First-principles data

The reaction O-H* + MoCp2H2 → O-MoH(C5H5)2* + H2 (MoCp2H2 = bis(cyclopentadienyl)dihydridomolybdenum) on methyl-terminated amorphous SiO2 with residual OH (2.8 Si-CH3 and 1.4 OH per nm²), a model of SiOCH (1.45 nm² supercell, gas pressure 10 Pa) was studied in transition-state theory on HSE06-D3(BJ)//r²SCAN+rVV10 (remark: r2SCAN+rVV10 missed its lab check on sticking probabilities; one patch of a glass that a learned potential made; the slab may have a lower form; with estimated vibrations), where its Arrhenius activation energy for reaction from the adsorbed state (250 °C) equals 2.04 eV, its log10 of the rate constant from the adsorbed state in s⁻¹ at 250 °C equals -7.3, its log10 of the backward rate constant (s⁻¹) at 250 °C equals -3.4 and its log10 of the reaction probability at 250 °C equals -15.9.
The reaction [C5H7O2]* + HfI4 → I* + [C5H7O2]HfI3 at a full inhibitor layer of acetylacetone (enol) (bound by Hacac + NH2* → C5H7O2* + NH3; 3.4 per nm²), less one molecule per cell, on a-Si3N4 slab terminated by NH2 (4.3 nm⁻²) and NH (4.3 nm⁻²) (1.16 nm² supercell, gas pressure 10 Pa) was studied in transition-state theory on ωB97M-V//r²SCAN+rVV10 (remark: not checked against measurements; its edge-sharing tetrahedra may be unusually reactive; one patch of a glass that a learned potential made; the slab has a lower form; with estimated vibrations), where its Arrhenius activation energy for reaction from the adsorbed state (250 °C) equals 1.97 eV, its log10 of the rate constant from the adsorbed state in s⁻¹ at 250 °C equals -5.9, its log10 of the backward rate constant (s⁻¹) at 250 °C equals -3.0, its activation energy from the local Arrhenius slope for gaseous product desorption at 250 °C equals 0.96 eV, its log10 of the first-order rate constant for desorption of the gaseous product in s⁻¹ at 250 °C equals 10.3 and its log10 of the reaction probability at 250 °C equals -7.8.